Computed values

r²SCAN predicts that tetragonal InLa4MgPt4 [No. 83] has an optical reflectance for 589 nm light of 46.64 %, a n at 589 nm of 2.317, an imaginary refractive index (589 nm) of 2.523, a n at 193 nm of 1.272 and an imaginary refractive index (193 nm) of 2.147.
r²SCAN gives orthorhombic Ge4MoTi [No. 31] an optical reflectance for 589 nm light of 47.21 %, a n at 589 nm of 4.483, an imaginary refractive index (589 nm) of 1.976, a n at 193 nm of 1.513 and an imaginary refractive index (193 nm) of 3.040.
GGA-PBEsol gives the point defect Nb_Te in monoclinic LaMgNaO6Te [No. 11] (substituted fraction x = 1/4) (remark: doubtful: the moment doesn't fit the electron count, so bands are partly filled on this k-mesh) an optical reflectance for 589 nm light of 11.29 %, a n at 589 nm of 2.012, an imaginary refractive index (589 nm) of 0.027, a n at 193 nm of 2.260 and an imaginary refractive index (193 nm) of 0.519.
GGA-PBEsol gives monoclinic HfP5Ti3 [No. 8] an optical reflectance for 589 nm light of 49.54 %, a n at 589 nm of 3.464, an imaginary refractive index (589 nm) of 2.745, a n at 193 nm of 1.571 and an imaginary refractive index (193 nm) of 2.163.
r²SCAN gives orthorhombic O4Zr3 [No. 69] an optical reflectance for 589 nm light of 69.65 %, a n at 589 nm of 1.679, an imaginary refractive index (589 nm) of 3.867, a n at 193 nm of 2.067 and an imaginary refractive index (193 nm) of 0.544.
Experiment gives ZrO2 (phase not stated) a refractive index of 2.2 (at 633 nm). HSE06+BSE gives cotunnite-type ZrO2 [Pnma] an optical reflectance for 589 nm light of 18.08 % and a n at 589 nm of 2.479.
LAK gives Ba4IrS6 [R-3c] an optical reflectance for 589 nm light of 19.07 %, a n at 589 nm of 2.549, an imaginary refractive index (589 nm) of 0.046, a n at 193 nm of 2.046 and an imaginary refractive index (193 nm) of 1.437.
TPSS predicts that cubic AsPtSb [No. 198] has an optical reflectance for 589 nm light of 56.68 %, a n at 589 nm of 5.389, an imaginary refractive index (589 nm) of 2.991, a n at 193 nm of 1.429 and an imaginary refractive index (193 nm) of 2.409.